Formula	Case	Theory	Remark	Total electron-impact ionization cross section at 10 eV [Å²]	Total electron-impact ionization cross section at 12 eV [Å²]
gaseous VO(NH2)2	name: diamidooxovanadium	binary-encounter-Bethe (BEB) theory on Hartree-Fock orbitals with an ωB97M-V threshold	not checked against measurements; its ionization threshold is unsure	0.0898	0.335